First-principles data

Calculations on Li2MgPbSe3S in P1 with N12 yield a volume of 25.1 Å^3/atom. Calculations on MgHfNi2 in Fm-3m with AM05 yield a volume of 14.4 Å^3/atom. With PET-OMat-S+D3(BJ) (machine-learned potential), we obtain for ordered Hf0.5Zr0.5O2 in Pc (biaxially strained by -0.5% in the (001) plane) a volume of 11.1 Å^3/atom. Calculations on Mo2PtRh in Cmmm with HSE06 hybrid DFT yield a volume of 14.6 Å^3/atom.